hybrid DFT (HSE06) run on GaN, Mg replacing Ga next to Fe replacing Ga, charge 0, spin 2, about Cs symmetry, nucleus: Ga with 4 N at 1.94 to 1.96 Å, 3.21 Å from the atom with the most spin, mean of 2 alike finished: ⁶⁹Ga quadrupole coupling constant = 7.91 MHz, asymmetry parameter of the electric-field-gradient (EFG) tensor = 0.36, net unpaired spin inside the atomic Voronoi polyhedron = 0.011 electrons, s-projected spin magnetization within the atom's PAW sphere = 0.002 electrons, l = 1 component of the spin population in the atom's PAW sphere = 0.007 electrons, atomic d spin population ρd (PAW sphere) = 0.003 electrons